Computed values

Q: What does PBEsol give for As2CuLi2Tl [R3m, rhombohedral] (under 10 GPa)?
A: The volume per atom is 16.4 Å3/atom.